First-principles data

Crystal  Space group  System  Functional  Remark  Result
OH-terminated α-cristobalite SiO₂(101) with 4.9 single Si-OH groups per nm²  -  band of the symmetric In-C stretch of CH3 bonded to In (one mode per cell) at the reacting site after the step O-H* + InMe3 → O-InMe2* + CH4, cell covering 1.6 square nanometres  GGA-PBEsol  such values missed their lab check in r2SCAN+rVV10; the product may have lower forms  harmonic wavenumber 483 cm-1
β-Si₃N₄(0001) with surface densities of 6.0 nm⁻² for NH₂ and 6.0 nm⁻² for NH  -  band of the N-H stretch of hydrogen-bonded NH bonded to two Si (the lower in wavenumber of 2 such; one mode per cell) at the reacting site after the step N-H* + SiMe3Cl → N-SiMe2Cl* + CH4, cell covering 1.5 square nanometres  r2SCAN+rVV10  such values missed their lab check in r2SCAN+rVV10; the product may have lower forms  harmonic wavenumber 3161 cm-1; harmonic wavenumber with D in place of H 2310 cm-1
hydroxylated monoclinic HfO2(-111), with 2.3 terminal OH and 2.3 bridging OH per nm²  -  band of the Hf-O stretch of OH bonded to Hf (one mode per cell) at the reacting site before the step O-H* + WF6 → O-WF5* + HF, 1.3 nm² cell  rev-vdW-DF2  such values missed their lab check in r2SCAN+rVV10; less sure, as it couples to atoms that were held  harmonic wavenumber 517 cm-1
diamond cubic silicon  Fd-3m  vacancy–H complex (V(Si)–Hᵢ), charge +1, C3v symmetry, local vibrational mode: the 2nd highest of 2, a bend or wag of H across its bond to Si, 2-fold degenerate  HSE06 at r2SCAN's lattice  -  harmonic wavenumber (64-site cell, one k-point) 615 cm-1